Computed values

When Li_Si in ordered Ge0.25Si0.75 [No. 115] (ordered alloy, Wyckoff position 2g with 2 Si and 2 Ge neighbors at an average distance of 2.38 Å) is calculated with DFT-HSE06 (remark: a charge may not be stable; this method missed its lab check on levels), the photoluminescence linewidth at 300 K for recombination of a valence-band hole with the defect in charge state -1 is 0.25 eV.